* bare amorphous InGaZnO4, band of the rock of CH3 bonded to Al (mixed with the Zn-O stretch of O bonded to Al and three Zn; Al-C stretch of CH3 bonded to Al; the 4th highest in wavenumber of 4 such; one mode per cell) at the reacting site before the step AlMe2* → AlMe* + Me* (earlier: AlMe3 monomer dissociates at its bond to Me), supercell cross-section 1.2 nm²: DFT (PBEsol) (remark: not checked against measurements; one small patch, and a learned potential made the glass; rough, from few k-points) infrared intensity (per cell, summed over both in-plane directions) 24 km/mol